When a Zn atom (bonded to 3 O and 1 H; to 3 O without the defect; 1.78 Å from the defect) at an O vacancy holding one H (charge -1; as H on metal; the missing O was bonded to 2 Ga and 1 Zn; nearest metals Ga at 1.5 Å, Ga at 1.7 Å, Zn at 2.1 Å, Zn at 3.2 Å and Zn at 3.4 Å) in amorphous mixed oxide of indium, gallium and zinc in the atomic proportions 1:1:2 is calculated with r²SCAN (remark: not checked against measurements; a learned potential made the glass; metals trap two of the electrons, and in HSE06 such forms are almost never as stable as charge +1; without the cell's charged background, about 0.2 eV higher per unit of positive charge; with the core hole its sign may differ), the initial-state contribution to the Zn 1s binding energy shift from the average over Zn atoms in the defect-free film is 0.25 eV and the ΔEB(Zn 1s, initial state) with respect to the same site in the defect-free cell is -0.31 eV.

We ran r²SCAN on a Zn atom (bonded to 4 O; 3.02 Å from the defect) at an O vacancy holding one H (charge -1; as H on metal; the missing O was bonded to 4 In; nearest metals In at 1.5 Å, In at 2.1 Å, In at 2.2 Å, In at 2.5 Å and Zn at 3.7 Å) in amorphous mixed oxide of indium, gallium and zinc in the atomic proportions 5:1:6 (remark: not checked against measurements; a learned potential made the glass; it may ionize in a larger cell; metals trap two of the electrons, and in HSE06 such forms are almost never as stable as charge +1; without the cell's charged background, about 0.2 eV higher per unit of positive charge; with the core hole its sign may differ) and found that its initial-state contribution to the Zn 1s binding energy shift from the average over Zn atoms in the defect-free film is -0.03 eV and its ΔEB(Zn 1s, initial state) with respect to the same site in the defect-free cell is -0.17 eV.

We ran r²SCAN on a Zn atom (bonded to 5 O; 2.81 Å from the defect) at interstitial H (charge -1; as H on metal; nearest metals In at 1.9 Å, In at 2.0 Å, Zn at 2.8 Å, In at 2.9 Å and Zn at 3.1 Å) in amorphous InZnO_x (In/Zn = 1/2) (remark: not checked against measurements; a learned potential made the glass; usually not the lowest form at this charge; without the cell's charged background, about 0.2 eV higher per unit of positive charge; with the core hole its sign may differ) and found that its initial-state contribution to the Zn 1s binding energy shift from the average over Zn atoms in the defect-free film is -0.61 eV and its ΔEB(Zn 1s, initial state) with respect to the same site in the defect-free cell is -0.05 eV.

We ran r²SCAN on a Zn atom (bonded to 4 O; 2.20 Å from the defect) at interstitial H (charge -1; as a hydroxyl; nearest metals Zn at 2.2 Å, Zn at 2.4 Å, Ga at 2.4 Å, Zn at 2.7 Å and Zn at 2.8 Å) in amorphous mixed oxide of indium, gallium and zinc in the atomic proportions 1:3:6 (remark: not checked against measurements; a learned potential made the glass; metals trap two of the electrons, and in HSE06 such forms are almost never as stable as charge +1; includes a lasting rearrangement of the glass; without the cell's charged background, about 0.2 eV higher per unit of positive charge; with the core hole its sign may differ) and found that its initial-state contribution to the Zn 1s binding energy shift from the average over Zn atoms in the defect-free film is 0.26 eV and its ΔEB(Zn 1s, initial state) with respect to the same site in the defect-free cell is -0.03 eV.

When a Zn atom (bonded to 4 O; 3.18 Å from the defect) at an O vacancy with one H 2.6 Å away (charge -1; as H on metal; the missing O was bonded to 2 In and 2 Zn; the metals nearest to the vacant site are Zn at 1.6 Å, In at 1.9 Å, In at 2.1 Å, Zn at 2.5 Å and Zn at 3.5 Å) in amorphous In-Ga-Zn oxide (In:Ga:Zn = 2:1:1) is calculated with r²SCAN (remark: not checked against measurements; a learned potential made the glass; metals trap two of the electrons, and in HSE06 such forms are almost never as stable as charge +1; without the cell's charged background, about 0.2 eV higher per unit of positive charge; with the core hole its sign may differ), the initial-state contribution to the Zn 1s binding energy shift from the average over Zn atoms in the defect-free film is 0.37 eV and the ΔEB(Zn 1s, initial state) with respect to the same site in the defect-free cell is 0.19 eV.

When a Zn atom (bonded to 4 O; to 5 O without the defect; 2.66 Å from the defect) at an O vacancy with one H 3.4 Å away (charge -1; as H on metal; the missing O was bonded to 3 In and 1 Zn; the metals nearest to the vacant site are In at 1.7 Å, Zn at 2.0 Å, Zn at 2.2 Å, Zn at 2.7 Å and Zn at 3.0 Å) in amorphous InZnO_x (In/Zn = 1/3) is calculated with r²SCAN (remark: not checked against measurements; a learned potential made the glass; it may ionize in a larger cell; metals trap two of the electrons, and in HSE06 such forms are almost never as stable as charge +1; without the cell's charged background, about 0.2 eV higher per unit of positive charge; with the core hole its sign may differ), the initial-state contribution to the Zn 1s binding energy shift from the average over Zn atoms in the defect-free film is 0.22 eV and the ΔEB(Zn 1s, initial state) with respect to the same site in the defect-free cell is 0.28 eV.

We ran r²SCAN on a Zn atom (bonded to 4 O; 3.52 Å from the defect) at an O vacancy with one H 2.3 Å away (charge -1; as H on metal; the missing O was bonded to 2 Ga and 1 Zn; the metals nearest to the vacant site are Ga at 1.6 Å, Ga at 1.8 Å, Zn at 2.5 Å, Zn at 2.9 Å and Zn at 3.3 Å) in amorphous GaZnO_x (Ga/Zn = 1/5) (remark: not checked against measurements; a learned potential made the glass; metals trap two of the electrons, and in HSE06 such forms are almost never as stable as charge +1; without the cell's charged background, about 0.2 eV higher per unit of positive charge; with the core hole its sign may differ) and found that its initial-state contribution to the Zn 1s binding energy shift from the average over Zn atoms in the defect-free film is -0.23 eV and its ΔEB(Zn 1s, initial state) with respect to the same site in the defect-free cell is -0.15 eV.

When a Zn atom (neighbours O at 1.90, 1.92 and 1.95 Å; H at 1.74 Å; nearest metal In at 2.84 Å; 1.74 Å from the defect) at interstitial H (charge -1; as H on metal; nearest metals Zn at 1.7 Å, In at 2.2 Å, In at 2.4 Å, Zn at 3.1 Å and In at 3.1 Å) in amorphous InZnO_x (In/Zn = 5/1) is calculated with r²SCAN (remark: not checked against measurements; a learned potential made the glass; usually not the lowest form at this charge; includes a lasting rearrangement of the glass; without the cell's charged background, about 0.2 eV higher per unit of positive charge; with the core hole its sign may differ), the initial-state contribution to the Zn 1s binding energy shift from the average over Zn atoms in the defect-free film is 0.29 eV and the ΔEB(Zn 1s, initial state) with respect to the same site in the defect-free cell is 0.40 eV.

When a Zn atom (bonded to 4 O and 1 H; to 5 O without the defect; 1.96 Å from the defect) at interstitial H (charge -1; as H on metal; nearest metals In at 1.9 Å, Ga at 1.9 Å, Zn at 2.0 Å, Ga at 3.1 Å and Ga at 3.3 Å) in amorphous mixed oxide of indium, gallium and zinc in the atomic proportions 1:3:2 is calculated with r²SCAN (remark: not checked against measurements; a learned potential made the glass; usually not the lowest form at this charge; without the cell's charged background, about 0.2 eV higher per unit of positive charge; with the core hole its sign may differ), the initial-state contribution to the Zn 1s binding energy shift from the average over Zn atoms in the defect-free film is 0.30 eV and the ΔEB(Zn 1s, initial state) with respect to the same site in the defect-free cell is -0.07 eV.

When a Zn atom (bonded to 4 O; 3.80 Å from the defect) at interstitial H (charge -1; as H on metal; nearest metals Zn at 1.6 Å, In at 1.9 Å, Zn at 2.4 Å, Zn at 2.5 Å and Ga at 2.9 Å) in amorphous In-Ga-Zn oxide (In:Ga:Zn = 2:1:3) is calculated with r²SCAN (remark: not checked against measurements; a learned potential made the glass; usually not the lowest form at this charge; without the cell's charged background, about 0.2 eV higher per unit of positive charge; with the core hole its sign may differ), the initial-state contribution to the Zn 1s binding energy shift from the average over Zn atoms in the defect-free film is 0.20 eV and the ΔEB(Zn 1s, initial state) with respect to the same site in the defect-free cell is 0.04 eV.

When a Zn atom (with a share of the trapped electrons; neighbours O at 1.99, 2.00 and 2.02 Å; nearest metal Ga at 2.44 Å; 1.86 Å from the defect) at an O vacancy with one H 3.4 Å away (charge -1; as H on metal; the missing O was bonded to 3 In and 1 Ga; the metals nearest to the vacant site are Ga at 1.5 Å, Zn at 1.9 Å, Ga at 2.2 Å, Zn at 3.2 Å and Ga at 3.3 Å) in amorphous InGaZnO₄ is calculated with r²SCAN (remark: not checked against measurements; a learned potential made the glass; metals trap two of the electrons, and in HSE06 such forms are almost never as stable as charge +1; without the cell's charged background, about 0.2 eV higher per unit of positive charge; with the core hole its sign may differ), the initial-state contribution to the Zn 1s binding energy shift from the average over Zn atoms in the defect-free film is 0.41 eV and the ΔEB(Zn 1s, initial state) with respect to the same site in the defect-free cell is 0.50 eV.

When a Zn atom (bonded to 4 O; 3.79 Å from the defect) at an O vacancy (charge +2; the missing O was bonded to 1 In and 2 Zn; nearest metals In at 2.1 Å, Zn at 2.3 Å, Zn at 2.4 Å, Zn at 3.1 Å and Zn at 3.1 Å) in amorphous InZnO_x (In/Zn = 1/5) is calculated with r²SCAN (remark: not checked against measurements; a learned potential made the glass; without the cell's charged background, about 0.2 eV higher per unit of positive charge; with the core hole its sign may differ), the initial-state contribution to the Zn 1s binding energy shift from the average over Zn atoms in the defect-free film is 0.26 eV and the ΔEB(Zn 1s, initial state) with respect to the same site in the defect-free cell is 0.07 eV.

When a Zn atom (bonded to 3 O and 1 H; to 4 O without the defect; 1.92 Å from the defect) at an O vacancy holding two H (charge 0; as two H on metals; the missing O was bonded to 1 Ga and 3 Zn; nearest metals Zn at 2.0 Å, Ga at 2.2 Å, Zn at 2.3 Å, Zn at 2.3 Å and Ga at 3.3 Å) in amorphous GaZnO_x (Ga/Zn = 1/2) is calculated with r²SCAN (remark: not checked against measurements; a learned potential made the glass; with the core hole its sign may differ), the initial-state contribution to the Zn 1s binding energy shift from the average over Zn atoms in the defect-free film is 0.26 eV and the ΔEB(Zn 1s, initial state) with respect to the same site in the defect-free cell is 0.62 eV.

We ran r²SCAN on a Zn atom (bonded to 5 O; to 4 O without the defect; 3.84 Å from the defect) at interstitial H (charge -1; as a hydroxyl; nearest metals In at 2.5 Å, In at 2.6 Å, In at 2.7 Å, In at 2.7 Å and In at 3.0 Å) in amorphous In-Ga-Zn oxide (In:Ga:Zn = 10:1:1) (remark: not checked against measurements; a learned potential made the glass; it may ionize in a larger cell; metals trap two of the electrons, and in HSE06 such forms are almost never as stable as charge +1; includes a lasting rearrangement of the glass; without the cell's charged background, about 0.2 eV higher per unit of positive charge; with the core hole its sign may differ) and found that its initial-state contribution to the Zn 1s binding energy shift from the average over Zn atoms in the defect-free film is -0.44 eV and its ΔEB(Zn 1s, initial state) with respect to the same site in the defect-free cell is -0.48 eV.

When a Zn atom (bonded to 4 O; 3.80 Å from the defect) at an O vacancy (charge 0; the missing O was bonded to 1 In, 1 Ga and 1 Zn; nearest metals Zn at 1.5 Å, Ga at 1.7 Å, In at 2.5 Å, In at 3.1 Å and Ga at 3.4 Å) in amorphous mixed oxide of indium, gallium and zinc in the atomic proportions 3:2:1 is calculated with r²SCAN (remark: not checked against measurements; a learned potential made the glass; with the core hole its sign may differ), the initial-state contribution to the Zn 1s binding energy shift from the average over Zn atoms in the defect-free film is 0.26 eV and the ΔEB(Zn 1s, initial state) with respect to the same site in the defect-free cell is -0.03 eV.

We ran r²SCAN on a Zn atom (bonded to 4 O; 3.66 Å from the defect) at interstitial H (charge -1; as H on metal; nearest metals Ga at 1.7 Å, Zn at 1.9 Å, Zn at 2.6 Å, Ga at 3.1 Å and Ga at 3.3 Å) in amorphous mixed oxide of indium, gallium and zinc in the atomic proportions 1:4:1 (remark: not checked against measurements; a learned potential made the glass; usually not the lowest form at this charge; without the cell's charged background, about 0.2 eV higher per unit of positive charge; with the core hole its sign may differ) and found that its initial-state contribution to the Zn 1s binding energy shift from the average over Zn atoms in the defect-free film is -0.08 eV and its ΔEB(Zn 1s, initial state) with respect to the same site in the defect-free cell is -0.32 eV.